Simulation summary

MgLaSn (space group P4/nmm), neutral Mg-on-Sn antisite, 24-atom cell; HSE12s; N(E) within ~0.4 eV of EF: 0.671 states/eV per atom
copper (space group No. 12), palladium at a substitutional site (Pd_Cu) (site 1 of 2), 1 out of 27; PBEsol; N(E) within ~0.4 eV of EF: 0.283 states/eV per atom